compound, system, theory, remark, result
Ga-site vacancy close to the interface of SiO2 on the polar GaN faces, "3.9 Å into GaN from interface 2, N-face GaN (000-1) / SiO2, 4-fold N coordination", HSE06, one site in one model; a metastable level; the defect moves or rebonds away from this site; not converged with the cell's size; an unsure charge correction; this method missed its lab check; includes rebonding, "defect level above the GaN VBM for a change of charge from +3 to +2 with atoms frozen in the initial-state geometry 2.30 eV; reorganization energy in the final charge state, q = +3 → +2 1.10 eV; defect level above the GaN VBM for a change of charge from +2 to +3 with atoms frozen in the initial-state geometry 0.07 eV; reorganization energy in the final charge state, q = +2 → +3 1.14 eV; configuration coordinate displacement ΔQ for the +3/+2 transition 4.6 amu^½ Å"
Ga vacancy near the Al2SiO5/GaN(0001) interface, "4.1 Å into GaN from interface 2, N-face GaN (000-1) / Al2SiO5, 4-fold N coordination", HSE06, one site in one model; a metastable level; the defect moves or rebonds away from this site; not converged with the cell's size; this method missed its lab check; includes rebonding, "defect level above the GaN VBM for a change of charge from +2 to +1 with atoms frozen in the initial-state geometry 2.78 eV; reorganization energy in the final charge state, q = +2 → +1 1.43 eV; defect level above the GaN VBM for a change of charge from +1 to +2 with atoms frozen in the initial-state geometry 0.14 eV; reorganization energy in the final charge state, q = +1 → +2 1.22 eV; configuration coordinate displacement ΔQ for the +2/+1 transition 15.2 amu^½ Å"
Ga vacancy near the HfO2/GaN(0001) interface, "interface 1: Ga-polar GaN(0001) against HfO2, site 6.1 Å into GaN with 4 N neighbours", HSE06, one site in one model; the defect moves or rebonds away from this site; this method missed its lab check, "defect level above the GaN VBM for a change of charge from +4 to +3 with atoms frozen in the initial-state geometry 1.02 eV; reorganization energy in the final charge state, q = +4 → +3 0.71 eV; defect level above the GaN VBM for a change of charge from +3 to +4 with atoms frozen in the initial-state geometry -0.37 eV; reorganization energy in the final charge state, q = +3 → +4 0.68 eV; configuration coordinate displacement ΔQ for the +4/+3 transition 2.2 amu^½ Å"
Ga on Al's site near the interface of Al2O3 on GaN(0001), "4.9 Å into the amorphous Al2O3 from interface 2, the N face, (000-1), of GaN against Al2O3, at a site bonded to 5 O", HSE06, one site in one model; one charge is only metastable; includes a wider rearrangement of the stack; this method missed its lab check; includes rebonding, "defect level above the GaN VBM for a change of charge from -1 to 0 with atoms frozen in the initial-state geometry 1.62 eV; reorganization energy in the final charge state, q = -1 → 0 3.62 eV; configuration coordinate displacement ΔQ for the 0/-1 transition 20.7 amu^½ Å"